We ran r2SCAN on iron cobalt germanide (Fe6CoGe) in No. 166 and found that its formation energy is -0.08 eV per atom.
We ran r2SCAN on hafnium copper nitride (Hf4CuN2) in No. 194 and found that its density is 12.63 g/cm³, its energy above competing phases is 122 meV/atom, its cohesive energy is 6.67 eV/atom and its states at Fermi level is 0.53 per eV per atom.